crystal; symmetry; system; theory; result
Ag3AsSe4; P-43m; under biaxial strain of -2.4% in the (111) plane, other dimensions fixed; BLYP; "total energy per atom referenced to zero strain 8.325 meV/atom; half-trace of the in-plane stress tensor (compression negative) -2.158 GPa"
MgVI4; R-3m; uniaxial [11-20] strain of +3.6%, laterally clamped; PET-OMat-S+D3(BJ) (machine-learned potential); "total energy per atom referenced to zero strain 6.921 meV/atom; σ_uniaxial (tensile > 0) 1.839 GPa"
Mg2PbSiSb4; I-4; -0.8% (001) biaxial strain; PET-MAD-S 1.6+D3(BJ) (machine-learned potential); "total energy per atom referenced to zero strain 0.645 meV/atom; half-trace of the in-plane stress tensor (compression negative) -0.401 GPa"
SrBi2O4; C2/m; uniaxial [001] strain of +2%, laterally clamped; rVV10; "total energy per atom referenced to zero strain 0.895 meV/atom; σ_uniaxial (tensile > 0) 0.742 GPa"
HfTiSn2C4; P3m1; -2% biaxial strain in the (11-20) plane; PET-OMAD-S (machine-learned potential); "total energy per atom referenced to zero strain 8.914 meV/atom; half-trace of the in-plane stress tensor (compression negative) -4.527 GPa"
WO3; Pbcm; +1.5% [100] uniaxial strain; r2SCAN+SOC; "total energy per atom referenced to zero strain 1.256 meV/atom; σ_uniaxial (tensile > 0) 1.746 GPa"
Mg2ZnCdPt2O8; Imm2; -0.5% [010] uniaxial strain; MACE-MPA-0+D3(BJ) (machine-learned potential); "total energy per atom referenced to zero strain 0.160 meV/atom; σ_uniaxial (tensile > 0) -0.870 GPa"
ZnTe; P6_422; +1.5% [0001] uniaxial strain; r2SCAN meta-GGA; "total energy per atom referenced to zero strain 1.330 meV/atom; σ_uniaxial (tensile > 0) 1.110 GPa"
ScAgSe2; R3m; +1.5% [0001] uniaxial strain; DFT-LDA; "total energy per atom referenced to zero strain 1.589 meV/atom; σ_uniaxial (tensile > 0) 1.559 GPa"
bixbyite In2O3; Ia-3; -1.2% biaxial strain in the (001) plane; PET-OMAD-S+D3(BJ) (machine-learned potential); "total energy per atom referenced to zero strain 2.846 meV/atom; half-trace of the in-plane stress tensor (compression negative) -2.949 GPa"
PbCd2ZnSe4; Pm; -1.2% (001) biaxial strain; r2SCAN meta-GGA; "total energy per atom referenced to zero strain 1.467 meV/atom; half-trace of the in-plane stress tensor (compression negative) -0.703 GPa"
Sc2Zr2FeRuCo2; I4mm; -1.2% (001) biaxial strain; PET-OMat-S (machine-learned potential); "total energy per atom referenced to zero strain 3.892 meV/atom; half-trace of the in-plane stress tensor (compression negative) -3.270 GPa"
ordered Sc0.25Al0.75N; Pm; under biaxial strain of +3% in the (100) plane, other dimensions fixed; DFT (PBEsol); "total energy per atom referenced to zero strain 26.46 meV/atom; half-trace of the in-plane stress tensor (compression negative) 11.89 GPa"
Al5C3N; P6_3mc; +1% [11-20] uniaxial strain; DFT-LDA; "total energy per atom referenced to zero strain 0.989 meV/atom; σ_uniaxial (tensile > 0) 2.910 GPa"
CuHg2BS4; I-4; +1.5% uniaxial strain along [100], other dimensions held; DFT (PBEsol); "total energy per atom referenced to zero strain 1.495 meV/atom; σ_uniaxial (tensile > 0) 1.688 GPa"
W4SeTe7; Cm; +0.8% uniaxial strain along [001]; rVV10; "total energy per atom referenced to zero strain 0.604 meV/atom; σ_uniaxial (tensile > 0) 0.918 GPa"